Computed values

| compound | space group | method | result |
|---|---|---|---|
| tetragonal ZnCo₂V | P4/mmm, no. 123 | DFT (PBEsol) | DOS within ~0.2 eV of E_F 1.231 states/eV per atom; avg. Fermi velocity v_F 1.618 10⁵ m/s |
| orthorhombic Zr₂HfN₂ | Immm, no. 71 | hybrid DFT (HSE06) | heat of formation -1.51 eV atom⁻¹ |